Computed values

With LDA, we obtain for Cs4Sn2Br3ClI4 (space group C2/m) a ΔHf of -1.73 eV/atom.
Calculations on GeScBiTe4 (space group I-4m2) with GGA-PBEsol yield a ΔHf of -0.41 eV/atom.
Calculations on ScZrN2 (space group R-3m) with WC (remark: doubtful: it includes the strain energy of another functional's geometry) yield a ΔHf of -2.30 eV/atom.
Calculations on Pd2AuZn3 (space group P4/mmm, No. 123) with PET-OMat-S (machine-learned potential) yield a ΔHf of -0.45 eV/atom.
Calculations on Sc3HfZr2Ru3Ir3 (space group Imm2, No. 44) with r²SCAN yield a ΔHf of -0.96 eV/atom.
Calculations on TiPd2Au4 (space group C2/m, No. 12) with r²SCAN yield a ΔHf of -0.35 eV/atom.
With GGA-PBEsol, we obtain for Ga3PAs2 (space group Pm, No. 6) a ΔHf of -0.34 eV/atom.
Calculations on BaMgAl2Si (space group Imm2, No. 44) with rev-vdW-DF2 (remark: doubtful: it includes the strain energy of another functional's geometry) yield a ΔHf of -0.31 eV/atom.
Calculations on ZrPd2In (space group P4/mmm, No. 123) with r²SCAN yield a ΔHf of -0.65 eV/atom.
Calculations on ZrNb2Te6 (space group C2/m, No. 12) with rVV10 yield a ΔHf of -0.50 eV/atom.
With PET-OMat-S (machine-learned potential), we obtain for CsTlCl2 (space group R3m, No. 160) a ΔHf of -1.62 eV/atom.
With HSE06, we obtain for V3Cr (space group P4/mmm, No. 123) (remark: doubtful: it includes the strain energy of another functional's geometry) a ΔHf of 0.21 eV/atom.